Simulation summary

With r2SCAN+rVV10, we obtain for CsDyCdTe3 [Cmcm] a V/N of 36.8 Å³/atom.